First-principles data

Ru vacancy on the Al/Ru-terminated (211) surface of CsCl-type RuAl, bulk-truncated surface / RPBE (remark: the same calculation in r2SCAN missed its lab check on pure metals' adatoms; uses lower magnetic states in which it wasn't relaxed; this ideal face wouldn't be stable in equilibrium) / migration energy along [011̄] 1.91 eV / diffusion barrier Em perpendicular to [011̄] 2.82 eV
HfSiO4 in I41/amd, B migration by the interstitial mechanism, path: the lowest for long-range travel along one line, charge -1 / r2SCAN (remark: not checked against measurements) / migration barrier Em 1.31 eV